First-principles data

Q: What does rev-vdW-DF2 give for the reaction Rh(acac)(CO)2* → Rh(CH3C(O)CHC(CH2)O)(CO)2* + H* on Rh(111) precovered with 3.8 NH per nm² (1.57 nm² cell, acac: acetylacetonate)?
A: The carbon-hydrogen distance in the activated complex (bond being broken) is 1.39 angstrom, the modulus of the imaginary harmonic frequency of the transition structure on a rigid slab is 632 cm^-1, the net adsorbate charge at the transition state from Bader analysis is -0.56 e and the zero-point vibrational energy correction to the forward reaction barrier is -0.16 eV.

Task: estimate the rev-vdW-DF2 result for the elementary step CH₃C(CH)C(CH₂)CH₃* + O* → CH₃C(C)C(CH₂)CH₃* + OH* on Ru(101̄5).
Answer: carbon-hydrogen distance in the activated complex (bond being broken) 1.36 angstrom, d_TS(H-O), forming bond 1.33 angstrom, modulus of the imaginary harmonic frequency of the transition structure on a rigid slab 1458 cm^-1, net adsorbate charge at the transition state from Bader analysis -1.34 e and zero-point vibrational energy correction to the forward reaction barrier -0.11 eV

Q: What does rev-vdW-DF2 give for *CH₂ → *CH + *H over Mo(321)?
A: The carbon-hydrogen distance in the activated complex (bond being broken) is 1.46 angstrom, the modulus of the imaginary harmonic frequency of the transition structure on a rigid slab is 799 cm^-1, the net adsorbate charge at the transition state from Bader analysis is -1.05 e and the zero-point vibrational energy correction to the forward reaction barrier is -0.11 eV.

Task: estimate the rev-vdW-DF2 result for the reaction MoH2Cp2* → MoH2(cyclo[CCHCHCHCH])(Cp)* + H* on Mo/N-terminated β-Mo2N(001) (remark: it probably has a faster way to split).
Answer: carbon-hydrogen distance in the activated complex (bond being broken) 1.53 angstrom, modulus of the imaginary harmonic frequency of the transition structure on a rigid slab 1035 cm^-1, net adsorbate charge at the transition state from Bader analysis -1.44 e and zero-point vibrational energy correction to the forward reaction barrier -0.15 eV